DFT results

Compound  Symmetry  Theory  Remark  ΔH$_{mix}$ relative to HfTiSi$_{4}$ (Amm2) and ZrTiSi$_{4}$ (Amm2) [meV/atom]
HfZrTi2Si8  Cm  r2SCAN+rVV10  doubtful: it includes the strain energy of another functional's geometry  0.305